Computed values

Compound; System; Theory; Remark; Harmonic wavenumber [cm-1]
Si(110) slab with H atoms on the remaining surface sites; "band of the Ge-Si stretch of SiH bonded to two Cl and Ge (mixed with the skeletal bend at SiH bonded to two Cl and Ge; one mode per cell) at the reacting site after the step SiH2Cl2(g) → SiHCl2* + H* (at two bonded surface atoms (bare Ge and bare Ge)), simulation cell of 1.3 nm²"; PBEsol; the product may have lower forms; 322